First-principles data

Compound, Space group, Case, Theory, Remark, Result
VZr2Hf4Sb2, Amm2, -, PBEsol, -, density of states within about 0.4 eV of the Fermi level 0.805 states/eV per atom; shear modulus (Hill average) 46.89 GPa; Young's modulus (Hill average) 124.4 GPa; highest zone-centre vibration of the computed cell 269.8 cm⁻¹; energy of mixing from Zr6VSb2 and Hf6VSb2 in the P-62m structure 19.80 meV/atom; Poisson's ratio (Hill average) 0.326
Rh4RuHf5, -, "(110)-oriented film, t ≈ 9 Å, outermost Rh atoms replaced with Cu", HISS, -, work function 4.15 eV
rutile-type ruthenia, -, "zirconium replacing ruthenium (Zr_Ru), 1 out of 8", PBEsol, -, substitution energy -5.89 eV
Sc3NiAl3Si2, P-62m, "(10-10) surface, 5.7 Å film", r2SCAN, -, density of states within about 0.2 eV of the Fermi level 0.388 states/eV per atom
Rb4SSe, R-3m, -, PET-MAD-S 1.6 (machine-learned potential), without LO-TO splitting, highest zone-center phonon frequency 161 cm-1
PtBa4P, -, "(001)-oriented film, thickness: approx. 10 Å, indexing: ordered cell, substitution: Rh for outermost Pt", HSEsol, -, calculated band gap 0.00 eV
ScSb3S6, P21/m, "indium replacing scandium (In_Sc), 1 out of 4", DD-PBE0, -, calculated widest gap near the Fermi level 1.050 eV; calculated gap between filled and empty levels 1.050 eV
Hf3Zr2SSe9, P3m1, -, rev-vdW-DF2, -, calculated widest gap near the Fermi level 0.358 eV; calculated gap between filled and empty levels 0.358 eV
Sr2MgV2O8, R-3m, -, r2SCAN, -, mean electron effective mass 2.10 m_e
Ga4InNAs4, Cm, "neutral arsenic-on-gallium antisite defect (As_Ga) (site 4 of 4), cell size N_atoms = 30", PBEsol, "doubtful: the k-mesh, or the interpolation on it, may be too coarse", net spin moment of the cell 0.218 μB; largest spin moment on one atom 0.021 μB
BaAu2GaSi, P4/nmm, -, r2SCAN, -, density of states within about 0.4 eV of the Fermi level 0.471 states/eV per atom
AlBa2, P-62m, "(10-10) slab, 22.7 Å slab", LDA, doubtful: it includes the strain energy of another functional's geometry, surface energy 0.66 J/m2
TaLaN2O, Pbcm, "(010) slab, 8.4 Å slab", r2SCAN, -, surface energy 1.47 J/m2
RhMg2Ca, Pnma, -, HSE03, -, density of states within about 0.4 eV of the Fermi level 0.417 states/eV per atom
PbMn2Cl6, P-31m, "(11-20) surface, 6.4 Å film", PBEsol, -, electron affinity 4.21 eV
Mo3W5, R32, "(10-10) slab, 10.2 Å slab", r²SCAN+SOC, -, density of states within about 0.2 eV of the Fermi level 0.762 states/eV per atom
Mg3N2 (trimagnesium dinitride), P63/mmc, -, PBEsol, -, volume 12.6 Å³/atom
Hf4Mn, I4/m, "(110) surface, 10.9 Å film", vdW-DF-cx, doubtful: it includes the strain energy of another functional's geometry, surface energy 1.87 J/m2
TiYSi2O7, C2, "neutral oxygen vacancy (V_O) (site 4 of 4), cell size N_atoms = 33", HSE06, -, largest shift of a host atom 0.219 Å
PdRu3Zr2Si3, Amm2, "(110) slab, 3.5 Å slab", PBEsol, doubtful, density of states within about 0.2 eV of the Fermi level 0.724 states/eV per atom
Zn2CuBa, R3m, -, HLE17, -, density of states within about 0.2 eV of the Fermi level 0.648 states/eV per atom; mean Fermi velocity 5.016 10⁵ m/s
fluorite-type iron disilicide, -, "(110) slab, 7.6 Å slab", LDA, -, surface energy 1.96 J/m2
ZrTi3Se8, -, sheet, r2SCAN, -, electron affinity 5.46 eV
Au2Hf, I4/mmm, -, r2SCAN, -, density of states within about 0.4 eV of the Fermi level 0.454 states/eV per atom